{"formula": "trigonal CdSb₂O₆", "sg": "P3̄1m", "case": "Mo at the Sb position, substituted fraction x = 1/6", "xc": "LDA", "total magnetization of the cell [Bohr magnetons]": 0.926, "largest local magnetic moment (spin contribution) [Bohr magnetons]": 0.607}
{"formula": "tetragonal LaZnAl", "sg": "P4/nmm", "case": "In at the Al position, substituted fraction x = 1/8", "xc": "PET-OMAD-S (machine-learned potential)", "substitution energy E_sub [eV]": 0.1}
{"formula": "rhombohedral Ba₂RuAlO₆", "sg": "R3̄m", "xc": "HISS", "remark": "not the ground state", "theoretical largest spacing between adjacent energy levels near the Fermi level [eV]": 2.978, "theoretical occupied-unoccupied gap [eV]": 2.978, "largest local magnetic moment (spin contribution) [Bohr magnetons]": 1.873}
{"formula": "orthorhombic Pd₄Ag₂Hg", "sg": "Immm", "xc": "OFR2", "electronic DOS in a window of about ±0.4 eV centered on the Fermi energy [states/eV per atom]": 0.740}
{"formula": "trigonal Ta₄V₂C₃", "sg": "P3m1", "case": "neutral interstitial vanadium, pure-element reservoirs, 36-atom supercell", "xc": "mBEEF", "remark": "doubtful: it includes the strain energy of another functional's geometry", "E_form [eV]": 4.7}
{"formula": "Li3As", "sg": "P63/mmc", "case": "(0001) surface, 7.8 Å film", "xc": "evGW0@r2SCAN", "theoretical E_g (direct) [eV]": 2.674}
{"formula": "trigonal La₂Au₆Al (112̄0) surface", "sg": "P3̄m1", "case": "d_slab = 12.5 Å", "xc": "r2SCAN", "surface energy γ [J m⁻²]": 0.9}
{"formula": "tetragonal scheelite BiVO₄", "xc": "r2SCAN+D3(BJ)-ATM", "heat of formation [eV per atom]": -2.1}
{"formula": "trigonal NbMoCo₄", "sg": "P3̄m1", "xc": "SevenNet-0 (machine-learned potential)", "B_0 [GPa]": 216}
{"formula": "hexagonal Sc₆PtS₂", "sg": "P6̄2m", "xc": "HSEsol", "electronic DOS in a window of about ±0.4 eV centered on the Fermi energy [states/eV per atom]": 0.701}
{"formula": "CrPt6Sb", "sg": "P4/mmm", "xc": "HISS", "electronic DOS in a window of about ±0.4 eV centered on the Fermi energy [states/eV per atom]": 0.249, "spin polarization ratio near the Fermi energy [%]": -32.30, "largest local magnetic moment (spin contribution) [Bohr magnetons]": 3.521}
{"formula": "La2AuCu", "case": "(110) film, about 8 Å thick (on the ordered crystal's own axes), with Hg for the outermost Au", "xc": "HSE06", "theoretical band-gap energy [eV]": 0.0}
{"formula": "cubic NiSbTe (001) surface", "sg": "P2₁3", "case": "d_slab = 9.4 Å", "xc": "r2SCAN", "electronic DOS in a window of about ±0.2 eV centered on the Fermi energy [states/eV per atom]": 0.459}
{"formula": "Ti3B4", "sg": "Immm", "xc": "PBEsol+DMFT", "max. long-lived d moment (PM state) [Bohr magnetons]": 0.085, "largest instantaneous d-shell magnetic moment [Bohr magnetons]": 1.574}
{"formula": "monoclinic ScZrCoSi₂", "sg": "C2/m", "xc": "PBEsol", "average volume per atom [Å³ per atom]": 16}
{"formula": "Pd₄Au₄Bi", "case": "(100)-cut slab, ca. 9 Å thick, in the ordered crystal's own setting, outermost Au sites occupied by Cu", "xc": "r2SCAN", "work function φ [eV]": 4.5}
{"formula": "monoclinic CuHgCo₂S₄", "sg": "P2/m", "xc": "LDA", "electronic DOS in a window of about ±0.4 eV centered on the Fermi energy [states/eV per atom]": 0.425}
{"formula": "tetragonal K₂Na₂SSe", "sg": "P4mm", "case": "neutral interstitial H atom, calculated in a cell of 24 atoms", "xc": "HSE06", "theoretical largest spacing between adjacent energy levels near the Fermi level [eV]": 1.603, "theoretical occupied-unoccupied gap [eV]": 1.603, "total magnetization of the cell [Bohr magnetons]": 1, "largest local magnetic moment (spin contribution) [Bohr magnetons]": 0.363}
{"formula": "monoclinic Ge₇S₂Se₃Te₂", "sg": "Cm", "case": "neutral interstitial F atom, pure-element reservoirs, 42-atom supercell", "xc": "PET-MAD-S 1.6 (machine-learned potential)", "remark": "doubtful: the cells may differ in a second way, such as a distortion that only some of them made, so their differences needn't come from the stated change", "E_form [eV]": -2.4}
{"formula": "Mo3S5Te", "case": "Se substituting for S (site 3 of 5) in a sheet, 1 in 15", "xc": "HSEsol", "theoretical largest spacing between adjacent energy levels near the Fermi level [eV]": 2.095, "theoretical occupied-unoccupied gap [eV]": 2.095}
{"formula": "orthorhombic Zr₃Pd₄P₄", "sg": "Immm", "case": "neutral interstitial P, calculated in a cell of 33 atoms", "xc": "r2SCAN+SOC", "remark": "doubtful: the cell, or its vacuum, may be too small for this result", "electronic DOS in a window of about ±0.4 eV centered on the Fermi energy [states/eV per atom]": 0.359}
{"formula": "monoclinic PdAu₄In (100) surface", "sg": "C2/m", "case": "d_slab = 13.0 Å", "xc": "r2SCAN", "surface energy γ [J m⁻²]": 1.0}
{"formula": "tetragonal AlSb", "sg": "P4₂/mnm", "xc": "HSE06", "length of lattice vector a [angstrom]": 7.521, "unit-cell parameter c [angstrom]": 4.373, "density [g/cm^3]": 3.995, "avg. NN distance r_NN [angstrom]": 2.659, "average distance between Sb and its 4 nearest neighbours [angstrom]": 2.675, "measured": "AlSb (zincblende, F-43m): density = 4.23 g/cm³"}
{"formula": "tetragonal Zr₃Te", "sg": "P4/mmm", "xc": "SevenNet-0 (machine-learned potential)", "heat of formation [eV per atom]": -0.5}
{"formula": "triclinic CuTa₂O₆ (100) surface", "sg": "P1̄", "case": "d_slab = 10.9 Å", "xc": "PBEsol+DMFT", "remark": "not the ground state", "max. long-lived d moment (PM state) [Bohr magnetons]": 0.859, "largest instantaneous d-shell magnetic moment [Bohr magnetons]": 0.944}
{"formula": "monoclinic ordered Ba₀.₂Sr₀.₈O", "sg": "C2/m", "xc": "PBEsol", "transverse acoustic velocity v_T in polycrystalline form [km/s]": 3.141, "θ_D^el [K]": 399.5}
{"formula": "orthorhombic WMo₂Si₆", "sg": "Fmmm", "xc": "SevenNet-0 (machine-learned potential)", "G_Hill [GPa]": 58.22, "Young's modulus E in the Hill approximation [GPa]": 159.8, "Voigt-Reuss-Hill Poisson ratio ν_VRH": 0.372, "polycrystalline longitudinal sound velocity [km/s]": 6.240, "transverse acoustic velocity v_T in polycrystalline form [km/s]": 2.814, "θ_D^el [K]": 395.3}
{"formula": "Gd7RuI12", "sg": "R-3", "xc": "r2SCAN", "remark": "doubtful: the cell isn't fully relaxed", "B_0 [GPa]": 18}
{"formula": "YLuF6", "sg": "Fm-3m", "case": "neutral Y interstitial, 32-atom cell, from the pure elements", "xc": "LAK", "remark": "doubtful: it includes the strain energy of another functional's geometry", "E_form [eV]": 1.8}
{"formula": "tetragonal CaRuNiSi₂ (100) surface", "sg": "I4̄m2", "case": "d_slab = 5.9 Å", "xc": "HSE06", "theoretical band-gap energy [eV]": 0.0}
{"formula": "La3Ag2Zn", "sg": "P4/mmm", "case": "(110) surface, 10.6 Å film", "xc": "PBEsol", "electronic DOS in a window of about ±0.2 eV centered on the Fermi energy [states/eV per atom]": 1.081}
{"formula": "cubic Fr₂AgGaF₆", "sg": "Fm3̄m", "case": "neutral Fr vacancy, calculated in a cell of 30 atoms", "xc": "r2SCAN+D3(BJ)-ATM", "total magnetization of the cell [Bohr magnetons]": 1, "largest local magnetic moment (spin contribution) [Bohr magnetons]": 0.246}